Calculations on ordered Ga<sub>0.5</sub>Al<sub>0.5</sub>P in P3m1 (under uniaxial strain of -1% in the [1-100] direction) with DFT (PBEsol) yield a volume of 20.3 Å³/atom.